Computed values

1. YGa3Al2N6 [Cm]: PBE+D2 conduction-band effective mass 0.21 m₀
2. rhombohedral In₂GaAl₂N₅ [#160]: DFT-PBEsol conduction-band effective mass 0.13 m₀
3. tetragonal Cu₂InAlSe₄ [#82]: GLLB-SC conduction-band effective mass 0.11 m₀
4. InSe, sheet: vdW-DF-C09 conduction-band effective mass 0.19 m₀